First-principles data

Crystal	Symmetry	Case	Method	Remark	Result
Sr16PdSn7O32	P2/m	(010) surface	DFT-r2SCAN	-	γ_surf 1.05 J m-2
LiLa2CoO6	I4/m	-	DFT-r2SCAN	the magnetic order is undecided	magnetization M 0.20 μ_B/atom
CsAuSn14Te14	I4/m	-	r2SCAN+rVV10	-	enthalpy of formation -0.28 eV/atom
Ca23HgSb8(BO3)8	P3	-	DFT-r2SCAN	-	VB1–VB2 splitting at the VBM 0.00 eV; smallest separation ΔE_min to the next band for near-edge hole states 0.00 eV; absolute VBM offset between spin channels 0.00 eV